orthorhombic Zr₂PtSi₂ (Immm) / WC / electronic DOS in a window of about ±0.2 eV centered on the Fermi energy 0.560 states/eV per atom
tetragonal ZrZnAl₂ (P4/mmm) / r2SCAN+SOC / electronic DOS in a window of about ±0.2 eV centered on the Fermi energy 0.231 states/eV per atom / avg. Fermi velocity v_F 8.801 10⁵ m/s
rhombohedral Ti₃S₃Se₂Te (R3), under 1.5 GPa / rVV10 / electronic DOS in a window of about ±0.2 eV centered on the Fermi energy 0.349 states/eV per atom
rhombohedral YNiGa₂ (R3̄m) / r2SCAN / electronic DOS in a window of about ±0.2 eV centered on the Fermi energy 0.529 states/eV per atom / avg. Fermi velocity v_F 4.682 10⁵ m/s / Drude plasma energy ħω_p averaged over directions 4.674 eV / ω_p (basal plane) 5.354 eV / ħω_p,c 2.864 eV / direction-averaged ρλ 13.56 10⁻¹⁶ Ω m²
trigonal Lu₂HfN₃ (P3̄m1) / LDA+SOC / electronic DOS in a window of about ±0.2 eV centered on the Fermi energy 0.172 states/eV per atom
Mo2Ru3Cu2Rh (Amm2) / r2SCAN / electronic DOS in a window of about ±0.2 eV centered on the Fermi energy 0.677 states/eV per atom
ZrPd2Ag (I4/mmm) / HSE06 / electronic DOS in a window of about ±0.2 eV centered on the Fermi energy 0.332 states/eV per atom / avg. Fermi velocity v_F 6.214 10⁵ m/s
monoclinic ordered Pd₄Sn₀.₅Ge₀.₅ (C2/m) / WC / electronic DOS in a window of about ±0.2 eV centered on the Fermi energy 0.466 states/eV per atom
cubic Cu₆In₂N (Fm3̄m) / HSEsol (remark: doubtful) / electronic DOS in a window of about ±0.2 eV centered on the Fermi energy 0.278 states/eV per atom
WRuCu2 (I4/mmm) / LDA (VWN) / electronic DOS in a window of about ±0.2 eV centered on the Fermi energy 0.579 states/eV per atom / avg. Fermi velocity v_F 4.885 10⁵ m/s
orthorhombic MnIr₂ (Cmmm), [010] axis strained uniaxially by +1.2% / BEEF-vdW / electronic DOS in a window of about ±0.2 eV centered on the Fermi energy 1.006 states/eV per atom / spin polarisation near the Fermi level 52.75 % / highest spin magnetic moment among all atomic sites 2.907 Bohr magnetons / E_strained − E_unstrained 1.800 meV atom⁻¹ / uniaxial stress (tension positive) 3.502 GPa
hexagonal TiRhAs (P6̄2m) / PBEsol / electronic DOS in a window of about ±0.2 eV centered on the Fermi energy 0.608 states/eV per atom / G_VRH 80.16 GPa / VRH Young's modulus 211.9 GPa / C11 311.0 GPa / C12 153.4 GPa / C13 146.2 GPa
Cs2NaWF6 (Fm-3m) / r2SCAN / electronic DOS in a window of about ±0.2 eV centered on the Fermi energy 1.629 states/eV per atom
hexagonal Ag₅Sn (P6̄2m) / optB88-vdW / electronic DOS in a window of about ±0.2 eV centered on the Fermi energy 0.322 states/eV per atom
tetragonal ScRh₂NiB (P4/mmm), +3% biaxial strain parallel to (110), zero out-of-plane strain / r2SCAN / electronic DOS in a window of about ±0.2 eV centered on the Fermi energy 0.065 states/eV per atom / E_strained − E_unstrained 30.86 meV atom⁻¹ / mean in-plane stress (negative in compression) 11.83 GPa
MoAu (Cmme) / BLYP / electronic DOS in a window of about ±0.2 eV centered on the Fermi energy 0.717 states/eV per atom / avg. Fermi velocity v_F 5.008 10⁵ m/s